Relaxed structures from a DFT study of CH3N(CH3)CH2CHNCH3 adsorbed on Al-terminated Ni2Al3(10-11)

They can include metastable forms and reference structures, such as a clean host or a free molecule. Learned potentials proposed many of the starting structures, and made any amorphous part.

A slab (Al60C5H12N2Ni30), relaxed in rev-vdW-DF2 with the first 50 atoms held:
109
Lattice="11.7163 0 0 -5.5533 10.3166 0 0 0 25" pbc="T T F"
Al 5.361 1.13 6
Al 1.908 3.193 6
Al -1.546 5.256 6
Al 6.716 7.32 6
Al 3.262 9.383 6
Al 2.685 0.572 6.107
Al 8.154 1.882 6.054
Al -0.769 2.635 6.107
Al 4.7 3.946 6.054
Al 7.493 4.698 6.107
Al 1.246 6.009 6.054
Al 4.039 6.762 6.107
Al -2.208 8.072 6.054
Al 0.585 8.825 6.107
Al 6.055 10.136 6.054
Ni 9.837 0.777 7.418
Ni 6.383 2.841 7.418
Ni 2.929 4.904 7.418
Ni -0.524 6.967 7.418
Ni -3.978 9.031 7.418
Ni 7.162 0.221 7.528
Ni 3.708 2.284 7.528
Ni 0.254 4.348 7.528
Ni -3.2 6.411 7.528
Ni 5.063 8.474 7.528
Al 2.598 0.427 8.839
Al -0.856 2.49 8.839
Al 7.407 4.553 8.839
Al 3.953 6.617 8.839
Al 0.499 8.68 8.839
Al 5.391 1.179 8.892
Al 8.184 1.932 8.946
Al 1.937 3.243 8.892
Al 4.73 3.995 8.946
Al -1.517 5.306 8.892
Al 1.276 6.059 8.946
Al 6.746 7.369 8.892
Al -2.178 8.122 8.946
Al 3.292 9.433 8.892
Al 6.085 10.185 8.946
Ni 7.074 0.074 10.257
Ni 3.62 2.138 10.257
Ni 0.166 4.201 10.257
Ni -3.287 6.264 10.257
Ni 4.975 8.328 10.257
Ni 0.945 1.582 10.366
Ni 9.207 3.645 10.366
Ni 5.753 5.708 10.366
Ni 2.299 7.771 10.366
Ni -1.155 9.835 10.366
Al 8.092 1.792 11.616
Al 4.64 3.866 11.644
Al -2.245 7.98 11.645
Al 6.007 10.047 11.645
Al 2.607 0.444 11.712
Al -0.833 2.527 11.715
Al 7.411 4.566 11.687
Al 1.188 5.91 11.685
Al 3.959 6.608 11.68
Al 0.493 8.686 11.711
Al 5.408 1.217 11.771
Al 1.967 3.29 11.787
Al -1.495 5.349 11.78
Al 6.772 7.41 11.77
Al 3.31 9.462 11.753
Ni 9.096 3.447 13.141
Ni 2.218 7.63 13.144
Ni 9.852 0.81 13.21
Ni 0.819 1.434 13.217
Ni 5.69 5.525 13.173
Ni -1.287 9.66 13.208
Ni 6.401 2.94 13.255
Ni 2.954 5.021 13.298
Ni -0.424 6.991 13.341
Ni -3.908 9.098 13.27
Al 7.947 1.591 14.363
Al 4.519 3.723 14.425
Al 7.607 4.774 14.433
Al 4.143 6.862 14.376
Al -2.351 7.724 14.404
Al 0.639 8.948 14.428
Al 5.907 9.865 14.421
Al 2.688 0.66 14.473
Al 5.301 1.146 14.479
Al -0.895 2.488 14.473
Al 1.838 3.256 14.527
Al -1.411 5.113 14.51
Al 6.734 7.294 14.485
Al 3.256 9.365 14.465
Al 1.298 6.037 14.666
N -0.701 3.732 15.963
C 0.753 3.604 16.288
H 0.89 2.624 16.798
H 9.084 3.498 16.811
N 1.312 6.05 16.803
H -0.809 6.255 16.959
H 3.414 6.303 17.001
H 0.104 7.781 17.025
C -1.579 3.518 17.134
H 2.457 7.81 17.123
C 1.335 4.613 17.262
C 0.103 6.728 17.343
H 2.392 4.333 17.399
C 2.486 6.746 17.392
H -1.341 2.558 17.629
H -1.475 4.324 17.88
H 0.861 4.587 18.265
H 0.112 6.677 18.446
H 2.471 6.639 18.492

A slab (Al60C5H12N2Ni30), relaxed in rev-vdW-DF2 with the first 50 atoms held:
109
Lattice="11.7163 0 0 -5.5533 10.3166 0 0 0 25" pbc="T T F"
Al 5.361 1.13 6
Al 1.908 3.193 6
Al -1.546 5.256 6
Al 6.716 7.32 6
Al 3.262 9.383 6
Al 2.685 0.572 6.107
Al 8.154 1.882 6.054
Al -0.769 2.635 6.107
Al 4.7 3.946 6.054
Al 7.493 4.698 6.107
Al 1.246 6.009 6.054
Al 4.039 6.762 6.107
Al -2.208 8.072 6.054
Al 0.585 8.825 6.107
Al 6.055 10.136 6.054
Ni 9.837 0.777 7.418
Ni 6.383 2.841 7.418
Ni 2.929 4.904 7.418
Ni -0.524 6.967 7.418
Ni -3.978 9.031 7.418
Ni 7.162 0.221 7.528
Ni 3.708 2.284 7.528
Ni 0.254 4.348 7.528
Ni -3.2 6.411 7.528
Ni 5.063 8.474 7.528
Al 2.598 0.427 8.839
Al -0.856 2.49 8.839
Al 7.407 4.553 8.839
Al 3.953 6.617 8.839
Al 0.499 8.68 8.839
Al 5.391 1.179 8.892
Al 8.184 1.932 8.946
Al 1.937 3.243 8.892
Al 4.73 3.995 8.946
Al -1.517 5.306 8.892
Al 1.276 6.059 8.946
Al 6.746 7.369 8.892
Al -2.178 8.122 8.946
Al 3.292 9.433 8.892
Al 6.085 10.185 8.946
Ni 7.074 0.074 10.257
Ni 3.62 2.138 10.257
Ni 0.166 4.201 10.257
Ni -3.287 6.264 10.257
Ni 4.975 8.328 10.257
Ni 0.945 1.582 10.366
Ni 9.207 3.645 10.366
Ni 5.753 5.708 10.366
Ni 2.299 7.771 10.366
Ni -1.155 9.835 10.366
Al 4.677 3.867 11.637
Al 1.212 5.915 11.649
Al -2.268 8.001 11.643
Al 5.994 10.078 11.64
Al 2.592 0.45 11.708
Al 8.092 1.785 11.69
Al -1.476 5.374 11.693
Al 3.976 6.624 11.709
Al 0.524 8.724 11.719
Al 3.328 9.47 11.736
Al 5.406 1.231 11.758
Al -0.819 2.547 11.771
Al 1.986 3.275 11.767
Al 7.431 4.603 11.761
Al 6.757 7.431 11.756
Ni 9.863 0.856 13.213
Ni 9.102 3.471 13.172
Ni -0.467 7.063 13.219
Ni 2.19 7.582 13.189
Ni -1.269 9.658 13.192
Ni 0.795 1.397 13.278
Ni 6.45 2.907 13.28
Ni 2.982 4.994 13.262
Ni 5.658 5.478 13.282
Ni -3.928 9.128 13.265
Al -1.542 5.236 14.313
Al 2.765 0.721 14.432
Al 5.451 1.055 14.443
Al 4.463 3.548 14.354
Al 4.114 6.886 14.43
Al 6.786 7.25 14.431
Al -2.342 7.818 14.423
Al 3.179 9.416 14.406
Al 5.829 9.796 14.386
Al 1.77 3.239 14.455
Al 1.089 5.783 14.451
Al 0.596 8.834 14.499
Al 8.086 1.731 14.621
Al -0.885 2.558 14.711
Al 7.517 4.609 14.675
N 10.137 2.54 16.438
C 8.745 2.106 16.515
N 7.551 4.381 16.829
H 8.691 1.102 17.009
H 5.432 4.266 16.971
H -2.113 4.848 17.081
H 6.11 5.915 17.124
H -3.217 6.269 17.079
H 6.79 2.458 17.277
C 7.769 2.964 17.318
C 6.261 4.859 17.388
C 8.628 5.231 17.412
H 0.228 2.704 17.503
C -0.815 2.382 17.66
H 10.92 1.326 18.008
H 8.041 3.055 18.391
H -1.223 2.985 18.497
H 6.263 4.75 18.486
H 8.571 5.184 18.514

A slab (Al60C5H12N2Ni30), relaxed in rev-vdW-DF2 with the first 50 atoms held:
109
Lattice="11.7163 0 0 -5.5533 10.3166 0 0 0 25" pbc="T T F"
Al 5.361 1.13 6
Al 1.908 3.193 6
Al -1.546 5.256 6
Al 6.716 7.32 6
Al 3.262 9.383 6
Al 2.685 0.572 6.107
Al 8.154 1.882 6.054
Al -0.769 2.635 6.107
Al 4.7 3.946 6.054
Al 7.493 4.698 6.107
Al 1.246 6.009 6.054
Al 4.039 6.762 6.107
Al -2.208 8.072 6.054
Al 0.585 8.825 6.107
Al 6.055 10.136 6.054
Ni 9.837 0.777 7.418
Ni 6.383 2.841 7.418
Ni 2.929 4.904 7.418
Ni -0.524 6.967 7.418
Ni -3.978 9.031 7.418
Ni 7.162 0.221 7.528
Ni 3.708 2.284 7.528
Ni 0.254 4.348 7.528
Ni -3.2 6.411 7.528
Ni 5.063 8.474 7.528
Al 2.598 0.427 8.839
Al -0.856 2.49 8.839
Al 7.407 4.553 8.839
Al 3.953 6.617 8.839
Al 0.499 8.68 8.839
Al 5.391 1.179 8.892
Al 8.184 1.932 8.946
Al 1.937 3.243 8.892
Al 4.73 3.995 8.946
Al -1.517 5.306 8.892
Al 1.276 6.059 8.946
Al 6.746 7.369 8.892
Al -2.178 8.122 8.946
Al 3.292 9.433 8.892
Al 6.085 10.185 8.946
Ni 7.074 0.074 10.257
Ni 3.62 2.138 10.257
Ni 0.166 4.201 10.257
Ni -3.287 6.264 10.257
Ni 4.975 8.328 10.257
Ni 0.945 1.582 10.366
Ni 9.207 3.645 10.366
Ni 5.753 5.708 10.366
Ni 2.299 7.771 10.366
Ni -1.155 9.835 10.366
Al 8.106 1.798 11.64
Al 1.193 5.94 11.645
Al 6.023 10.062 11.615
Al 2.599 0.471 11.726
Al -0.839 2.513 11.704
Al 1.963 3.307 11.74
Al 4.664 3.852 11.654
Al -1.475 5.342 11.749
Al 3.96 6.626 11.71
Al -2.281 7.964 11.691
Al 0.52 8.7 11.713
Al 5.424 1.205 11.792
Al 7.429 4.596 11.752
Al 6.751 7.42 11.764
Al 3.333 9.469 11.763
Ni -1.264 9.693 13.068
Ni 9.913 0.871 13.231
Ni 0.818 1.379 13.233
Ni 9.075 3.459 13.203
Ni 5.651 5.507 13.228
Ni -0.504 7.067 13.247
Ni 2.197 7.572 13.241
Ni 6.413 2.88 13.277
Ni 2.985 5.002 13.278
Ni -3.895 9.096 13.27
Al 5.84 9.709 14.299
Al 7.974 1.553 14.389
Al -0.739 2.777 14.432
Al 1.883 3.181 14.399
Al 4.51 3.6 14.416
Al -1.72 5.364 14.418
Al 1.009 5.706 14.393
Al 4.171 6.901 14.447
Al 6.935 7.198 14.44
Al 0.597 8.843 14.487
Al 3.225 9.392 14.455
Al 2.637 0.572 14.603
Al 5.28 0.996 14.581
Al 7.454 4.607 14.566
Al -2.168 8.101 14.67
N -0.141 9.722 16.1
C -1.358 8.893 16.413
N 2.48 0.434 16.81
H -4.991 9.837 16.82
H 0.551 1.316 16.882
H 7.17 0.154 17.005
H -0.999 7.988 16.954
H 2.592 2.541 17.076
C 1.06 0.409 17.239
H 4.155 1.697 17.172
C -2.381 9.518 17.345
C 0.699 9.933 17.29
C 3.094 1.633 17.44
H -3.155 8.753 17.516
H 0.992 8.971 17.752
H 5.731 0.215 18.058
H 0.996 0.362 18.341
H -1.973 9.786 18.34
H 2.987 1.568 18.537

A slab (Al60C5H12N2Ni30), relaxed in rev-vdW-DF2 with the first 50 atoms held:
109
Lattice="11.7163 0 0 -5.5533 10.3166 0 0 0 25" pbc="T T F"
Al 5.361 1.13 6
Al 1.908 3.193 6
Al -1.546 5.256 6
Al 6.716 7.32 6
Al 3.262 9.383 6
Al 2.685 0.572 6.107
Al 8.154 1.882 6.054
Al -0.769 2.635 6.107
Al 4.7 3.946 6.054
Al 7.493 4.698 6.107
Al 1.246 6.009 6.054
Al 4.039 6.762 6.107
Al -2.208 8.072 6.054
Al 0.585 8.825 6.107
Al 6.055 10.136 6.054
Ni 9.837 0.777 7.418
Ni 6.383 2.841 7.418
Ni 2.929 4.904 7.418
Ni -0.524 6.967 7.418
Ni -3.978 9.031 7.418
Ni 7.162 0.221 7.528
Ni 3.708 2.284 7.528
Ni 0.254 4.348 7.528
Ni -3.2 6.411 7.528
Ni 5.063 8.474 7.528
Al 2.598 0.427 8.839
Al -0.856 2.49 8.839
Al 7.407 4.553 8.839
Al 3.953 6.617 8.839
Al 0.499 8.68 8.839
Al 5.391 1.179 8.892
Al 8.184 1.932 8.946
Al 1.937 3.243 8.892
Al 4.73 3.995 8.946
Al -1.517 5.306 8.892
Al 1.276 6.059 8.946
Al 6.746 7.369 8.892
Al -2.178 8.122 8.946
Al 3.292 9.433 8.892
Al 6.085 10.185 8.946
Ni 7.074 0.074 10.257
Ni 3.62 2.138 10.257
Ni 0.166 4.201 10.257
Ni -3.287 6.264 10.257
Ni 4.975 8.328 10.257
Ni 0.945 1.582 10.366
Ni 9.207 3.645 10.366
Ni 5.753 5.708 10.366
Ni 2.299 7.771 10.366
Ni -1.155 9.835 10.366
Al 8.114 1.783 11.627
Al 4.635 3.856 11.627
Al 2.593 0.443 11.704
Al 5.416 1.212 11.74
Al -0.843 2.496 11.71
Al 7.43 4.579 11.697
Al 1.207 5.94 11.658
Al 3.96 6.636 11.71
Al -2.281 7.975 11.655
Al 0.52 8.691 11.714
Al 5.989 10.05 11.678
Al 1.953 3.288 11.782
Al -1.482 5.349 11.75
Al 6.746 7.42 11.771
Al 3.314 9.473 11.801
Ni 9.111 3.485 13.125
Ni 5.656 5.506 13.133
Ni -1.267 9.673 13.104
Ni 0.839 1.408 13.219
Ni 6.408 2.9 13.194
Ni 9.877 0.851 13.306
Ni 2.983 5.004 13.3
Ni -0.503 7.043 13.259
Ni 2.233 7.601 13.317
Ni -3.948 9.097 13.263
Al 5.376 1.085 14.434
Al 8.015 1.724 14.382
Al 4.563 3.678 14.406
Al -1.676 5.298 14.448
Al 1.027 5.693 14.413
Al 4.191 6.846 14.449
Al 2.732 0.597 14.473
Al -0.743 2.745 14.463
Al 1.921 3.158 14.489
Al 7.476 4.614 14.479
Al 6.897 7.156 14.463
Al -2.294 7.966 14.503
Al 0.531 8.861 14.458
Al 5.934 9.947 14.511
Al 3.099 9.488 14.62
N 5.505 7.443 15.896
C 5.65 8.886 16.259
H 5.631 5.496 16.738
H 6.643 8.997 16.754
N 3.213 9.408 16.829
H 3 7.284 16.865
H 8.499 1.179 17.114
C 5.665 6.548 17.064
H 1.489 8.2 17.052
H 7.002 0.205 17.217
C 2.555 8.174 17.324
C 4.652 9.443 17.259
H 10.474 0.184 17.41
C 8.069 0.232 17.474
H 6.64 6.723 17.555
H 4.869 6.696 17.813
H 4.71 8.956 18.255
H 2.649 8.11 18.423
H 8.194 0.174 18.571
